Simulation summary

| crystal | symmetry | functional | result |
|---|---|---|---|
| Nb2 Si6 Ti1 | C222, No. 21 | r2SCAN meta-GGA | ε2^inter(3 eV) 19; ε2^inter(5 eV) 20 |
| Ag1 Au1 Pd2 | I4/mmm, No. 139 | r2SCAN meta-GGA | ε2^inter(3 eV) 11; ε2^inter(5 eV) 5.0 |
| Ag8 Zn1 | I4/mmm, No. 139 | r2SCAN meta-GGA | ε2^inter(0.5 eV) 67; ε2^inter(0.75 eV) 21; ε2^inter(1 eV) 8.0; ε2^inter(1.25 eV) 3.8; ε2^inter(1.5 eV) 2.1; ε2^inter(2 eV) 0.88 |
| Ag2 La5 Ru1 | Pbam, No. 55 | r2SCAN meta-GGA | ε2^inter(3 eV) 11; ε2^inter(5 eV) 5.3 |